1. orthorhombic TlCuHfSe3 in Cmcm, no. 63, Mg atom occupying a Cu lattice site (Mg_Cu), 1 of 6 replaced: DFT-HSE06 substitution energy -0.32 eV
2. trigonal K2BaMnV2O8 in P-3m1, no. 164, neutral missing K atom (Va_K), 28-atom simulation cell: DFT-HSE06 calculated largest energy gap near the Fermi level 2.235 eV, calculated E_LUMO − E_HOMO 2.235 eV, net spin magnetisation per cell 9 μ_B, largest atomic spin magnetic moment 4.374 μ_B
3. tetragonal ScTe in P4/nmm, no. 129, (110)-oriented surface, t_film = 8.4 Å: DFT-HSE06 (remark: doubtful: it includes the strain energy of another functional's geometry) surface energy 0.41 J/m²
4. Ba2CuSi2O7 in P-421m: DFT (LDA) (remark: doubtful: it includes the strain energy of another functional's geometry) ΔEf -2.89 eV per atom
5. orthorhombic Y5Ni2Sn in Fmmm, no. 69, neutral Sn antisite on the Ni site (Sn_Ni), 32-atom cell, chemical potentials of the pure elements: MACE-MPA-0 (machine-learned potential) E_f -0.74 eV
6. cubic Sr2AuSb in Fm-3m, no. 225, (110)-oriented surface, t_film = 13.7 Å: DFT-PBEsol electron affinity χ 2.90 eV
7. monoclinic Li10CuAgO8 in C2/m, no. 12: evGW@r2SCAN calculated electronic band gap 4.68 eV
8. cubic Ti2WNi in Fm-3m, no. 225, neutral missing Ti atom (V_Ti), 32-atom cell, chemical potentials of the pure elements: r2SCAN+rVV10 E_f 4.31 eV
9. monoclinic In2GaAs2Sb in C2/m, no. 12: DFT-PBEsol cell length a 6.816 angstrom, unit cell dimension b 3.960 angstrom, c-axis lattice parameter 10.13 angstrom, ρ 6.931 g/cm³, mean distance to the closest neighbouring atom 2.783 angstrom, average distance d_avg from Ga to the 6 nearest atoms 2.694 angstrom
10. cubic BaSnO3, Se atom occupying a Sn lattice site (Se_Sn), 1 of 8 replaced: DFT-HSE06 calculated largest energy gap near the Fermi level 3.025 eV, calculated E_LUMO − E_HOMO 3.025 eV [measured: undoped BaSnO3 (perovskite, Pm-3m): band gap 3.1 eV]
11. rhombohedral Cd8S6SeTe in R3m, no. 160, neutral missing Cd atom (V_Cd) (site 7 of 8), 48-atom simulation cell: DFT (LDA) calculated largest energy gap near the Fermi level 0.263 eV, calculated E_LUMO − E_HOMO 0.000 eV
12. Rb2LiAsO4 in Cmc21, F substituting for O (site 3 of 3), 1 in 24: optB88-vdW net spin magnetisation per cell 1 μ_B, largest atomic spin magnetic moment 0.338 μ_B
13. cubic ScPdNiGa in F-43m, no. 216: DFT-r2SCAN ΔEf -0.70 eV per atom
14. tetragonal MnFe5CoNi5 in P4mm, no. 99, Cr atom occupying a Fe lattice site (Cr_Fe) (site 4 of 5), doped with 20% chromium: PBEsol+SOC electronic density of states near the Fermi level (within about 0.4 eV) 1.049 states/eV per atom, net spin magnetisation per cell 12.96 μ_B, largest atomic spin magnetic moment 2.467 μ_B, maximum absolute m_orb over all atomic sites 0.054 μ_B
15. Ca3RhZn3 in P-1, neutral Ca vacancy (7-fold site), 28-atom cell: HISS electronic density of states near the Fermi level (within about 0.4 eV) 0.413 states/eV per atom
16. tetragonal AlSb in P42/mnm, no. 136, (001)-oriented surface, t_film = 10.9 Å: DFT-r2SCAN electron affinity χ 4.05 eV [measured: AlSb (zincblende, F-43m): electron affinity 3.65 eV]
17. monoclinic HfAu5 in C2/m, no. 12, (100)-oriented surface, t_film = 13.2 Å: r2SCAN+SOC work function Φ 5.00 eV
18. tetragonal Mg3Zr in P4/mmm, no. 123: DFT-r2SCAN electronic density of states near the Fermi level (within about 0.4 eV) 0.560 states/eV per atom
19. ZrPd2Zn2, slab cut parallel to the (100) plane, approximately 11 Å thick, indexed in the ordered unit cell, with Au on the outermost Pd sites: DFT-HSE06 electronic density of states near the Fermi level (within about 0.2 eV) 0.530 states/eV per atom
20. La4GaSb in C2/c, (100) surface, 4.1 Å film: DFT-PBEsol surface energy 1.05 J/m²
21. Hf3NbCN2 in Imm2, (010) surface, 6.8 Å film: DFT-HSE06 electronic density of states near the Fermi level (within about 0.2 eV) 0.252 states/eV per atom
22. TiRhSi, slab cut parallel to the (100) plane, thickness of about 12 Å, with substitution of the outermost Ti by Nb: DFT-HSE06 calculated electronic band gap 0.00 eV
23. delta-FeAl3Si2 in Pbcn, no. 60, Zn atom occupying a Fe lattice site (Zn_Fe), 1 of 4 replaced: DFT-HSE06 (remark: doubtful: it includes the strain energy of another functional's geometry) substitution energy 2.29 eV
24. tetragonal TiNbMoGa in P4mm, no. 99: DFT-HSE06 electronic density of states near the Fermi level (within about 0.4 eV) 0.337 states/eV per atom